First-principles data

the reaction CH3NH* → CH2NH* + H* on Si-terminated IrSi(011) (axes b < a < c) / rev-vdW-DF2 (remark: this method missed its lab check) / forward activation barrier from the adsorbed reactant 0.80 eV
clean Co(0001) vs. amorphous SiO2 with 4.1 OH/nm², initial uptake of tricarbonyl(trimethylenemethane)ruthenium after the inhibitor ethanol (100 Pa; a full layer wherever it stays), gas-phase precursor at a pressure of 10 Pa / transition-state theory on r²SCAN+rVV10 (no better than guessing on published processes) (remark: this method missed its lab check on sticking probabilities; first steps on ideal surfaces, not a film's selectivity; one patch of a glass that a learned potential made; the limits are for a further step that takes 1 s or no time; the reference surface relaxed to a lower form; the slab has a lower form; this approach missed its lab check on selectivity; uptake on Co(0001) is rough) / lower limit of log10 of the uptake-rate ratio Co(0001)/SiO2 at 250 °C -7.0 / lower limit of log10 of the uptake-rate ratio Co(0001)/SiO2 at 350 °C -5.8 / upper limit of the common logarithm of the uptake rate on Co(0001) divided by that on SiO2, 250 °C -5.5 / upper limit of the common logarithm of the uptake rate on Co(0001) divided by that on SiO2, 350 °C -2.5
gaseous isopropoxodimethylgallium (GaMe2(OiPr)), C atom (bonded to H, O and 2 C), single molecule in vacuum / PBEsol ΔSCF on r²SCAN+rVV10 geometries (remark: its lab check passed, but lacked some of these elements) / C 1s core-electron binding energy (CEBE) relative to vacuum after calibration to a single measured line 291.68 eV / ΔBE(C 1s) vs. gas-phase CH4 (reference C bonded to 4 H) 0.84 eV
GaAl7N8 (No. 8), interstitial W atom (W_i), chemically ordered alloy / r²SCAN with HSE06 band edges (remark: a lower state may be missing; spin-orbit coupling matters here, and is left out; less sure for a partly filled d or f shell; a charge may not be stable; the host's gap may be too narrow) / charge-state transition level (0/-1) referenced to the VBM 5.07 eV / charge-state transition level (0/-1) under the CBM 0.16 eV / charge-state transition level (-1/-2) referenced to the VBM 5.18 eV / charge-state transition level (-1/-2) under the CBM 0.05 eV
Ni3Sn-type MoRh3, r²SCAN geometry / DFT-HSE06 / ballistic conductance per unit area across the (0001) plane 0.842 ×10¹⁵ S/m² / ballistic conductance per unit area across the (10-10) plane 0.697 ×10¹⁵ S/m² / ballistic conductance per unit area across the (11-20) plane 0.703 ×10¹⁵ S/m² / ballistic conductance per unit area across the (10-11) plane 0.848 ×10¹⁵ S/m²
gas-phase reaction SiCl3Br → SiCl2Br + Cl / a collision-limit estimate on ωB97M(2)//PBE0-D3(BJ) (remark: not checked against measurements) / log10 k∞ (s⁻¹), upper bound, 200 °C -32.2 / log10 k∞ (s⁻¹), upper bound, 300 °C -23.5 / log10 k∞ (s⁻¹), upper bound, 400 °C -17.4
Cl* + Si3H8* → HCl* + SiH3SiH2SiH2* on Si-terminated tetragonal MoSi2(112) / RPBE//rev-vdW-DF2 / energy barrier measured from the isolated adsorbed reactants 1.67 eV
α-cristobalite SiO2(101) with 4.9 F atoms per nm², reaction Si* + F* + Hacac(g) → Si(acac)* + HF(g) at a top Si atom (originally bonded to 3 O and 1 F), periodic surface cell, 1.63 nm² in area / rev-vdW-DF2//r²SCAN+rVV10 (remark: not checked against measurements) / energy change on ligand uptake 0.48 eV
InGaZnO4 (amorphous), Ga atom (bonded to 4 O; 3.63 Å from the defect) at an O vacancy (charge +2; the missing O was bonded to 1 In, 1 Ga and 2 Zn; nearest metals Zn at 1.9 Å, Ga at 2.4 Å, Zn at 2.5 Å, In at 2.6 Å and Ga at 3.4 Å) / LAK on r²SCAN geometries (remark: such values missed their lab check; a learned potential made the glass; includes a lasting rearrangement of the glass) / ⁷¹Ga quadrupolar coupling constant C_Q 17.2 MHz
the reaction CH3CH2CH* → CH3CH2C* + H* on N-terminated ε-TaN(10-11) / optB88-vdW//rev-vdW-DF2 (remark: the same calculation in rev-vdW-DF2 missed its lab check) / forward activation barrier from the adsorbed reactant 0.36 eV
fluorinated α-Al2O3(0001) with 15.3×10¹⁴ F/cm², reaction Al* + 3 F* + NH3(g) → Al vacancy + AlF3(NH3)(g) at a top Al atom (originally bonded to 3 O and 3 F), periodic surface cell, 1.37 nm² in area / RPBE//r²SCAN+rVV10 (remark: not checked against measurements) / overall ΔE per removed atom 0.95 eV
isolated neutral C–Br atom pair, lowest electronic state found, unrestricted calculation / scalar-relativistic r²SCAN / ⟨S²⟩ at 1.5 Å 0.76 / ⟨S²⟩ at 1.6 Å 0.76
borophosphosilicate glass with three B and two P to 14 Si (modelled as Si28B6P4O75), reaction P=O + HF → P(F)-OH of one molecule with one P=O bond, at one 1.45 Å bond picked as typical, with the attacked P bonded to O at 1.45, O at 1.57, O at 1.57 and O at 1.58 Å, and the double bond's O to P at 1.45 Å, the 1st of 2 such / r²SCAN+rVV10 (remark: this method missed its lab check on reaction energies; the glass is a bond-switching model) / free energy change of the reaction at 25 °C with every gaseous species at 1 bar 0.32 eV / free energy change of the reaction at 400 °C with every gaseous species at 1 bar 0.91 eV / free energy change of the reaction at 900 °C with every gaseous species at 1 bar 1.67 eV
4 ML WS2 film with an AbA-CaC-AbA-BcB stacking pattern, stacking written from the bottom layer up, anion sites capitalized / r²SCAN+rVV10 / interplanar spacing across the van der Waals gap between layers 1 and 2 from the bottom 3.131 angstrom / interplanar spacing across the van der Waals gap between layers 2 and 3 from the bottom 3.123 angstrom / interplanar spacing across the van der Waals gap between layers 3 and 4 from the bottom 3.131 angstrom
m-HfO2, interstitial Rh atom (Rh_i), charge +1, atom: O with 1 Rh at 2.04 Å and 3 Hf at 2.10 to 2.21 Å, 2.0 Å from the defect / HSE06 ΔSCF on r²SCAN geometries (remark: such values missed their lab check) / O 1s BE shift referenced to the same crystallographic site in the pristine host 0.80 eV / O 1s core-level shift with respect to the site-averaged pristine bulk value 0.54 eV
aqueous-phase scission of the aluminum–oxygen bond in AlF2(H2O)-OAl(OH)2(H2O) (a molecular model for Al2O3) by the OH⁻ ion, microsolvated by 3 additional H2O, c(etchant) = 1 mol/L, bond hydrolysis / LC-ωPBE-D3(BJ)/SMD//B3LYP-D4 (remark: this method missed its lab check; the metal has fewer neighbors than in many solids, so may react far more easily than its film; the metal may hold too few waters; ωB97M-V's barriers on metals are below measured ones; forms with a further bridge, which can be much lower, were left out) / Δ‡G at 25 °C (greatest increase from the reactants or any preceding local minimum) 18.6 kJ mol⁻¹ / common logarithm of the transition-state theory (TST) rate per bond per second in 1 molar etchant at 25 °C 9.5